Calculated properties

r²SCAN predicts that cubic Os₂TiGe in Fm3̄m, cubic has a density ρ of 14.77 g/cm³, a ΔE vs. competing phases of 3 meV/atom and an energy of cohesion of 6.63 eV/atom.